First-principles data

m-HfO2(010) between two W(110) contacts (5.6 extra O/nm²), O atom (bonded to 2 Hf at 1.95 to 1.99 Å and 1 W at 2.15 Å; 2.0 Å from the defect's centre; 2.2 Å into the monoclinic HfO2(010) from the electrode's outer plane) at an O vacancy (3.9 Å into the monoclinic HfO2(010) from the electrode's outer plane) in a stack by LAK ΔSCF on r2SCAN geometries (remark: atoms' shifts narrowly missed their lab check; one small model of the interface; includes a wider rearrangement of the stack; the shift's zero is unsure by a few tenths of an eV) -> core-level O 1s binding-energy shift (relative to the mean line 3 to 5.5 Å from the metal in the monoclinic HfO2(010) without the defect) -0.34 eV